{"compound": "AgCaGe2(010) slab", "space_group": "P2_1/m", "system": "film thickness 8.5 Å", "method": "PBEsol", "density of states within about 0.2 eV of the Fermi level [states/eV per atom]": 0.453}